First-principles data

Calculations on the (10-10) surface of ScAl2 (space group P63/mmc) (13.8 Å film) with LDA (remark: doubtful: it includes the strain energy of another functional's geometry) yield a surface energy of 1.53 J/m². Calculations on a monoclinic Au1 Br5 La4(010) slab (space group #12) (6.1 Å film) with vdW-DF2 (remark: doubtful: it includes the strain energy of another functional's geometry) yield a surface energy of 0.56 J/m². With SevenNet-0 (machine-learned potential), we obtain for a hexagonal Ga3 Pd2 Rh1 Sc3(10-10) slab (space group #189) (19.0 Å film) a surface energy of 1.29 J/m². With HISS, we obtain for the (001) surface of Zr3Au2Zn4 (space group C2/m) (21.0 Å film) (remark: doubtful: it includes the strain energy of another functional's geometry) a surface energy of 1.51 J/m². Calculations on a hexagonal Au1 C2 Cu1 V4(11-20) slab (space group #187) (7.2 Å film) with PBEsol yield a surface energy of 2.88 J/m². With PET-OMat-S (machine-learned potential), we obtain for a tetragonal Cu2 Sc1 Y1(110) slab (space group #123) (4.7 Å film) a surface energy of 0.94 J/m². With SevenNet-l3i5 (machine-learned potential), we obtain for an orthorhombic Cd2 Hg1 Te3(100) slab (space group #31) (6.9 Å film) a surface energy of 0.16 J/m². With PBEsol, we obtain for the (110) surface of Ba3SrCa2 (space group P4/mmm) (9.9 Å film) a surface energy of 0.40 J/m².